Crystal	Symmetry	System	Method	Remark	Result
PbFCl-type lanthanum fluoride sulfide	-	-	DFT (r2SCAN)	-	bulk modulus 99 GPa
Hf₃TiO₂N₄	Ibca	-	DFT (r2SCAN)	-	volume 12.1 Å³/atom
InBrF2	P3221	-	G0W0@r²SCAN	-	computed band gap by G0W0 4.14 eV
HgGa4As4S	R3m	-	hybrid DFT (HSE06)	-	net moment 0.00 μB/atom
MnIn₃₀SiAs₃₂	P-43m	-	r²SCAN+rVV10	the magnetic order is undecided	net moment 0.00 μB/atom
RuNbO₄	P2₁/c	(110)-oriented surface	DFT (r2SCAN)	-	surface energy 1.32 J/m2
MgCdBe2S4	Pc	-	DFT (r2SCAN)	-	volume 18.6 Å³/atom
Cs2NiAl4Si2	P-3m1	-	r²SCAN+rVV10	-	volume 27.6 Å³/atom